Computed values

r2SCAN run on Ag6Ba2PbSn (No. 38) finished: avg. distance from Pb to its 5 NNs = 2.868 Å